Simulation summary

Within r²SCAN, ZnAlON (Pmn21, #31) is found to have a cell volume per atom of 11.0 A^3/atom.